First-principles data

formula; space group; functional; electron band mass [m_e]
In2Ga2AlP5; Imm2; DFT (LDA); 0.09